DFT results

Compound  Symmetry  Case  Method  Remark  Result
Hf4AlGe7  No. 5  neutral germanium antisite on the aluminum site (Ge_Al), periodic cell with 48 atoms  r²SCAN  -  density of states within about 0.4 eV of the Fermi level 0.206 states/eV per atom
Na7PbLi8S8  Cm  far pair  HSE  -  theoretical widest gap near the Fermi level 2.137 eV; theoretical gap between filled and empty levels 1.118 eV; interaction energy of the pair (negative for attraction) -0.159 eV
UPTe  No. 139  -  HSE  -  theoretical band gap 0.00 eV
Hf2Sn2S7Se  Pm  neutral S vacancy (site 7 of 7), 24-atom cell  BEEF-vdW  doubtful  net spin moment of the cell 0.225 μB; largest spin moment on one atom 0.038 μB
ε-InSe  No. 187  tantalum replacing selenium (Ta_Se) (site 2 of 2), on 1 of 16 sublattice sites  GAM  doubtful: the moment doesn't fit the electron count, so bands are partly filled on this k-mesh  net spin moment of the cell 0.761 μB; largest spin moment on one atom 0.326 μB
TaWMo2P4(11-20) surface  No. 156  8.1 Å thick film  HSE  doubtful: it includes the strain energy of another functional's geometry  surface energy 2.74 J/m²
LaPd5P  No. 123  barium replacing lanthanum (Ba_La), on 1 of 4 sublattice sites  vdW-DF  -  density of states within about 0.4 eV of the Fermi level 0.353 states/eV per atom
LaSnSe  No. 139  -  HSEsol  -  density of states within about 0.4 eV of the Fermi level 0.381 states/eV per atom